First-principles data

alpha-cristobalite SiO₂ (101) surface carrying 4.9 × 10¹⁴ single silanols/cm², band of the O-H stretch of weakly hydrogen-bonded OH bonded to Si (the lower in wavenumber of 2 such; one mode per cell) at the reacting site before the step O-H* + Hf(NEtMe)4 → O-Hf(NEtMe)3* + HNEtMe, 1.6 nm² cell by rev-vdW-DF2 => mean length of the stretching bonds 0.981 Å
alpha-Al2O3 (R-3c), interstitial Ag, charge +2, spin 1/2, about Ci symmetry, nucleus: O with 4 Al at 1.92 to 2.10 Å and 1 Ag at 2.07 Å, 2.07 Å from the atom with the most spin, mean of 4 alike by PBEsol on HSE06 geometries => isotropic ¹⁷O hyperfine coupling a -31.4 MHz, axial ¹⁷O hyperfine coupling b (A∥ = a + 2b) -23.1 MHz, net spin on the atom (in its Voronoi cell) 0.135 electrons
aminated monoclinic HfO₂ (001) carrying 3.8 μ-NH₂ per nm² plus 3.8 μ-OH per nm², recoil ejection of Hf from the surface, kick along the outward normal to the Hf atom, which has 5 Hf-O and 1 Hf-N bonds to the surface and lies 2.15 Å below the highest atom, 1.06 nm² cell at 0 K, one trajectory after a recoil of 12.29 eV, the departing fragment being the kicked atoms with any ligands that hung on them, less any that have broken away by r2SCAN molecular dynamics (remark: may be off, as the trajectory didn't conserve energy well) => kinetic energy of the departing fragment along the normal (at 14.8 fs) 9.86 eV, kinetic energy of the departing fragment along the normal (at 31.3 fs) 7.01 eV, kinetic energy of the departing fragment along the normal (at 50.8 fs) 4.95 eV, kinetic energy of the departing fragment along the normal (at 76.3 fs) 2.74 eV, kinetic energy of the departing fragment along the normal (at 109.3 fs) 1.92 eV, kinetic energy of the departing fragment along the normal (at 154.3 fs) 1.12 eV